Calculated properties

barium bismuth oxyborate (C2/m), neutral oxygen interstitial, 42-atom supercell, referenced to the pure elements by DFT (r2SCAN) → ΔEf 0.68 eV
AlNi8RhLa2 (Cmmm), neutral lanthanum vacancy, 36-atom simulation cell by OFR2 → near-Fermi-level density of states (DOS, window half-width ≈ 0.4 eV) 1.183 states/eV per atom
NiCo2W (P4/mmm), substitutional iron on the nickel site, site fraction 1/8 by hybrid DFT (HSE06) (remark: doubtful: the average over energy may be far from the value at the Fermi level itself, and can even change the other way) → near-Fermi-level density of states (DOS, window half-width ≈ 0.4 eV) 0.408 states/eV per atom
Sn3Ti2S4Se6 (P1), substitutional aluminum on the tin site (next to 2 S and 4 Se), site fraction 1/6 by HSE06+D3(BJ) → theoretical largest Eg near the Fermi energy 0.794 eV, theoretical energy separation between the highest filled and lowest empty states 0.000 eV
ordered In0.2Ga0.4Al0.4P (I-4m2), (100) surface plane, film 7.8 angstroms in thickness by DFT (LDA) → electron affinity χ 4.44 eV
perovskite ZrLaNO2, neutral nitrogen interstitial, 40-atom supercell, referenced to the pure elements by DFT (r2SCAN) → ΔEf 1.38 eV
Zn2Pb3S2Te3 (Cm) by DFT (PBEsol) → mean atomic volume 29.6 Å^3/atom
AgCu (P4/nmm), (100) surface, 8.5 Å film by DFT (r2SCAN) → near-Fermi-level density of states (DOS, window half-width ≈ 0.2 eV) 0.294 states/eV per atom
CoIrRu2 (P-6m2) by HSEsol → net spin moment 0.60 Bohr magnetons per atom
CaO3 (Aea2), (010) surface plane, film 9.1 angstroms in thickness by DFT (PBEsol) → ionization energy 4.92 eV
hafnium pyrovanadate (Pa-3), substitutional silver on the vanadium site, site fraction 1/8 by MVS → net spin magnetization integrated over the cell 2 μB, maximum local spin moment 0.726 μB
AuTa, (101) surface slab, film thickness ~8 Å, {221}-oriented with respect to the parent cubic axes, Hg in place of the outermost Au by DFT (r2SCAN) → work function 4.32 eV